Calculated properties

Compound & Space group & System & Method & MLIP adsorption energy of N (MLIP-relaxed structure, no DFT relaxation) [eV] & MLIP adsorption energy of O (MLIP-relaxed structure, no DFT relaxation) [eV] & MLIP-predicted adsorption energy difference (N minus O) at the MLIP-optimized geometry without DFT reoptimization [eV] \\
\hline
Mo2PtAs & No. 12 & (110) surface plane, slab: large & learned potential, on a structure that it relaxed and DFT didn't & -0.44 & -0.65 & 0.206 \\